First-principles data

Ta3Al2C in P4132, (001) surface, 8.8 Å film by LDA (remark: doubtful: it includes the strain energy of another functional's geometry) → specific surface energy 3.34 J/m2